Computed values

Compound, Case, Functional, Remark, Cl-Si distance in the transition state (breaking bond) [Å], Magnitude of the transition state's imaginary frequency (rigid slab) [cm-1], Net Bader charge on the adsorbate in the transition state [e], Zero-point correction to the forward barrier [eV]
reaction SiH2Cl2* → SiH2Cl* + Cl* on Si-terminated CoSi2(111) precovered with 2.7 Me-amd per nm², "1.49 nm² cell, Me-amd: N,N'-dimethylacetamidinate", rev-vdW-DF2, "the layer has a lower arrangement that the search missed; the barrier may be too low, as DFT didn't follow the whole path", 2.78, 87, -0.65, -0.03
the reaction SiBrCl2* → SiBrCl* + Cl* on Si-terminated Mo5Si3(110), -, rev-vdW-DF2, -, 2.42, 17, -0.54, -0.02
decomposition of SiCl4* to SiCl3* + Cl* on Co/Si-terminated CoSi(100) preloaded with 1.9 (EtCp)/nm², 1.56 nm² surface supercell, rev-vdW-DF2, DFT didn't follow the whole path, 2.19, 135, -0.32, -0.04
reaction SiHCl3* → SiHCl2* + Cl* on Si-terminated PtSi(011) (axes b < a < c) precovered with 3.8 CH3 per nm², 1.58 nm² surface supercell, rev-vdW-DF2, the saddle is mainly another motion than the bond's breaking, 2.20, 48, -0.42, -0.02